crystal, symmetry, method, volume per atom [Å³ per atom]
praseodymium palladium silicide (PrPd2Si2), I4/mmm, r2SCAN meta-GGA, 18
Cs2LiPS4, C2, r2SCAN meta-GGA, 31
LiN3Si2, Cmc21, r2SCAN+rVV10, 10
SnI2·2H2O, Fmm2, rev-vdW-DF2, 20